{"compound": "Sc4IrPt2Zn", "space_group": "R-3m, #166", "system": "neutral point defect Vac_{Zn}, simulation box of 32 atoms", "method": "r2SCAN", "average displacement of first-nearest-neighbor atoms away from the defect site [Å]": -0.025, "largest displacement magnitude among host-lattice atoms [Å]": 0.071}
{"compound": "K2HfTaO6", "space_group": "Fm-3m, #225", "system": "neutral point defect Vac_{Hf}, simulation box of 40 atoms", "method": "r2SCAN", "average displacement of first-nearest-neighbor atoms away from the defect site [Å]": 0.076, "largest displacement magnitude among host-lattice atoms [Å]": 0.159}
{"compound": "CaRh2GaGe", "space_group": "I4mm, #107", "system": "neutral point defect Vac_{Rh}, simulation box of 25 atoms", "method": "r2SCAN", "average displacement of first-nearest-neighbor atoms away from the defect site [Å]": -0.236, "largest displacement magnitude among host-lattice atoms [Å]": 0.264}
{"compound": "La2SbSe", "space_group": "P4/mmm, #123", "system": "neutral point defect Vac_{La} (next to 2 Sb and 4 Se), simulation box of 32 atoms", "method": "r2SCAN", "average displacement of first-nearest-neighbor atoms away from the defect site [Å]": 0.070, "largest displacement magnitude among host-lattice atoms [Å]": 0.125}
{"compound": "K2Sb2SeTe3", "space_group": "P1, #1", "system": "neutral point defect Se_{Sb} (site 1 of 2), simulation box of 32 atoms", "method": "r2SCAN", "average displacement of first-nearest-neighbor atoms away from the defect site [Å]": 0.058, "largest displacement magnitude among host-lattice atoms [Å]": 0.554}
{"compound": "K2NaI3", "space_group": "Immm, #71", "system": "neutral point defect Vac_{K}, simulation box of 30 atoms", "method": "r2SCAN", "average displacement of first-nearest-neighbor atoms away from the defect site [Å]": 0.043, "largest displacement magnitude among host-lattice atoms [Å]": 0.155}
{"compound": "Au9AgIn2", "space_group": "P4/mmm, #123", "system": "neutral point defect Vac_{Au} (site 3 of 4), simulation box of 24 atoms", "method": "r2SCAN", "average displacement of first-nearest-neighbor atoms away from the defect site [Å]": -0.038, "largest displacement magnitude among host-lattice atoms [Å]": 0.063}
{"compound": "LaCuZnGa2", "space_group": "I-4m2, #119", "system": "neutral point defect Vac_{Cu}, simulation box of 25 atoms", "method": "r2SCAN", "average displacement of first-nearest-neighbor atoms away from the defect site [Å]": 0.060, "largest displacement magnitude among host-lattice atoms [Å]": 0.174}